DFT results

triclinic Hf2Ta4Rh7Sb7 [P1] / r²SCAN / enthalpy of formation: -0.71 eV per atom
YZr3N4 [P63/mmc], (10-10) surface / r²SCAN / E_vac − EF: 2.55 eV